Simulation summary

amorphous SiO2 with 4.1 OH per nm², reaction [C4H9O3P]H* + Mo(NtBu)2(NMe2)2 → [C4H9O3P]Mo(NtBu)2(NMe2)* + HNMe2 (Mo(NtBu)2(NMe2)2 = bis(tert-butylimido)bis(dimethylamido)molybdenum) at a full inhibitor layer of butylphosphonic acid (bound by BuPO3H2 + OH* → PC4H10O3* + H2O; 3.4 per nm²), less one molecule per cell,, 1.45 nm² cell, gas at 10 Pa
functional: transition-state theory on rev-vdW-DF2//r2SCAN+rVV10
remark: not checked against measurements; a chelated product may be lower; one patch of a glass that a learned potential made; the slab has a lower form; with estimated vibrations
Arrhenius-form activation energy for release of the gaseous product from the surface at 250 °C: 1.12 eV
lg(k_des/s⁻¹) for gaseous product desorption, T = 250 °C: 8.7

a-HfO2 with a surface OH coverage of 6.7 per nm², reaction [C2H3O2]* + Ru(tmm)(CO)3 → [C2H3O2]Ru(tmm)(CO)2* + CO (Ru(tmm)(CO)3 = tricarbonyl(trimethylenemethane)ruthenium) at a full inhibitor layer of acetic acid (bound by AcOH + OH* → C2H3O2* + H2O; 6.7 per nm²), at a gas pressure of 10 Pa, in a 1.19 nm² simulation cell
functional: transition-state theory on optB88-vdW//r2SCAN+rVV10
remark: not checked against measurements; one patch of a glass that a learned potential made; with estimated vibrations
Arrhenius-form activation energy for release of the gaseous product from the surface at 250 °C: 0.25 eV
lg(k_des/s⁻¹) for gaseous product desorption, T = 250 °C: 11.5

β-Si3N4(0001) surface terminated with 6.0 OH nm⁻² and 6.0 NH nm⁻², reaction O-H* + HfCl4 → O-HfCl3* + HCl, at a gas pressure of 10 Pa, in a 1.50 nm² simulation cell
functional: transition-state theory on ωB97M-V//r2SCAN+rVV10
remark: not checked against measurements; the slab has a lower form
Arrhenius-form activation energy for release of the gaseous product from the surface at 250 °C: 0.31 eV
lg(k_des/s⁻¹) for gaseous product desorption, T = 250 °C: 11.7

hydroxylated rutile SnO2(110), with 4.7 terminal OH and 4.7 bridging OH per nm², reaction OH* + BuSH → SBu* + H2O (BuSH = butanethiol), at a gas pressure of 10 Pa, in a 1.29 nm² simulation cell
functional: transition-state theory on optB88-vdW//r2SCAN+rVV10
remark: not checked against measurements; sensitive to the slab's thickness
Arrhenius-form activation energy for release of the gaseous product from the surface at 250 °C: 0.46 eV
lg(k_des/s⁻¹) for gaseous product desorption, T = 250 °C: 11.1

a-TiO2 with a surface OH coverage of 4.1 per nm², reaction O-H* + Hf(OtBu)4 → O-Hf(OtBu)3* + tBuOH (Hf(OtBu)4 = tetrakis(tert-butoxo)hafnium), at a gas pressure of 10 Pa, in a 1.46 nm² simulation cell
functional: transition-state theory on HSE06-D3(BJ)//r2SCAN+rVV10
remark: not checked against measurements; an upper limit; one patch of a glass that a learned potential made; the path is probably at a poor site
Arrhenius-form activation energy for release of the gaseous product from the surface at 250 °C: 0.68 eV
lg(k_des/s⁻¹) for gaseous product desorption, T = 250 °C: 12.0

amorphous Al2O3 with 7.2 OH per nm², reaction [C6H13S]* + MoCl5 → Cl* + [C6H13S]MoCl4 at a full inhibitor layer of hexanethiol (bound by HexSH + OH* → C6H13S* + H2O; 4.5 per nm²), less one molecule per cell,, 1.11 nm² cell, gas at 10 Pa
functional: transition-state theory on r2SCAN+rVV10
remark: not checked against measurements; in the adsorbed product the ligand only bridges to the surface; one patch of a glass that a learned potential made; the separated products may be too high; the slab has a lower form; with estimated vibrations
Arrhenius-form activation energy for release of the gaseous product from the surface at 400 °C: 1.37 eV
log10 of the prefactor of desorption of the gaseous product in s⁻¹ at 400 °C: 21.5
lg(k_des/s⁻¹) for gaseous product desorption, T = 400 °C: 11.2

amorphous WO3 with 4.1 OH/nm² (model of the native oxide on W), reaction Ru(tmm)(CO)3 → Ru(tmm)(CO)2* + CO (Ru(tmm)(CO)3 = tricarbonyl(trimethylenemethane)ruthenium) at a full inhibitor layer of acetic acid (bound by AcOH + OH* → C2H3O2* + H2O; 3.4 per nm²), at a gas pressure of 10 Pa, in a 1.46 nm² simulation cell
functional: transition-state theory on optB88-vdW//r2SCAN+rVV10
remark: not checked against measurements; one patch of a glass that a learned potential made; with estimated vibrations
Arrhenius-form activation energy for release of the gaseous product from the surface at 250 °C: 0.37 eV
lg(k_des/s⁻¹) for gaseous product desorption, T = 250 °C: 10.5

pristine Ru(0001), reaction C4H9S* + NH3 → BuSH + NH2* at a full inhibitor layer of butanethiol (bound by BuSH → C4H9S* + ½ H2; 5.7 per nm²), at a gas pressure of 10 Pa, in a 1.57 nm² simulation cell
functional: transition-state theory on r2SCAN+rVV10
remark: this method missed its lab check on layers' densities and losses
Arrhenius-form activation energy for release of the gaseous product from the surface at 250 °C: 0.83 eV
log10 of the prefactor of desorption of the gaseous product in s⁻¹ at 250 °C: 19.1
lg(k_des/s⁻¹) for gaseous product desorption, T = 250 °C: 11.1